| compound | symmetry | functional | remark | E_mix (ref. InGa5TeSe5 and InGa5TeS5, both Cm) [meV/atom] |
|---|---|---|---|---|
| InGa5TeSe2S3 | Cm, no. 8 | PBEsol+D3(BJ) | doubtful: it includes the strain energy of another functional's geometry | 3.626 |